DFT-r2SCAN predicts that a random alloy of LaSc0.5Pd0.5O3 (Pnma) has an average sphere-integrated spin moment magnitude per Pd atom of 0.31 μB. DFT-r2SCAN predicts that a random mixed crystal of TiCrAlC (P63/mmc, no. 194) has an average sphere-integrated spin moment magnitude per Cr atom of 1.29 μB. r2SCAN+rVV10 predicts that a random mixed crystal of Ti3Te2Se2 (C2/m, no. 12) has an average sphere-integrated spin moment magnitude per Ti atom of 0.77 μB. DFT-r2SCAN gives a random mixed crystal of Mg0.5Pd0.5F2 (P42/mnm, no. 136) an average sphere-integrated spin moment magnitude per Pd atom of 1.38 μB and an average sphere-integrated spin moment magnitude per F atom of 0.05 μB. DFT-r2SCAN predicts that a random alloy of Hf0.75Nb0.25O2 (P21/c) has an average sphere-integrated spin moment magnitude per Nb atom of 0.43 μB. r2SCAN+rVV10 predicts that a random mixed crystal of Zr0.762W0.238S2 (P-3m1, no. 164) has an average sphere-integrated spin moment magnitude per W atom of 0.18 μB. r2SCAN+U predicts that a random mixed crystal of Ni0.083Mg0.917Ta2O6 (P42/mnm, no. 136) has an average sphere-integrated spin moment magnitude per Ni atom of 1.71 μB. DFT-r2SCAN gives a random alloy of Zn0.25Mn0.75Se (F-43m) an average sphere-integrated spin moment magnitude per Mn atom of 4.25 μB. r2SCAN+U gives a random alloy of Co0.25Mg0.75F2 (P42/mnm) an average sphere-integrated spin moment magnitude per Co atom of 2.64 μB. DFT-r2SCAN predicts that a random alloy of Sc0.75Cr0.25N (Fm-3m) has an average sphere-integrated spin moment magnitude per Cr atom of 2.38 μB. r2SCAN+U predicts that a random mixed crystal of V0.25Mn0.75O2 (Pnma, no. 62) has an average sphere-integrated spin moment magnitude per Mn atom of 2.69 μB, an average sphere-integrated spin moment magnitude per V atom of 0.80 μB and an average sphere-integrated spin moment magnitude per O atom of 0.05 μB. DFT-r2SCAN predicts that a random alloy of Cr0.75Mn0.25B4 (Pnnm) has an average sphere-integrated spin moment magnitude per Cr atom of 0.10 μB and an average sphere-integrated spin moment magnitude per Mn atom of 0.44 μB. r2SCAN+U predicts that a random alloy of LuV0.5Co0.5O3 (Pnma) has an average sphere-integrated spin moment magnitude per Co atom of 1.31 μB and an average sphere-integrated spin moment magnitude per V atom of 1.14 μB. r2SCAN+rVV10 gives a random mixed crystal of Sn0.619Mo0.381S2 (P-3m1, no. 164) an average sphere-integrated spin moment magnitude per Mo atom of 0.56 μB. DFT-r2SCAN gives a random mixed crystal of Cu3VPO8 (P-1, no. 2) an average sphere-integrated spin moment magnitude per Cu atom of 0.68 μB and an average sphere-integrated spin moment magnitude per O atom of 0.05 μB. DFT-r2SCAN gives a random mixed crystal of Mn1.25Zr3.75Si3 (P63/mcm, no. 193) an average sphere-integrated spin moment magnitude per Zr atom of 0.05 μB and an average sphere-integrated spin moment magnitude per Mn atom of 3.63 μB.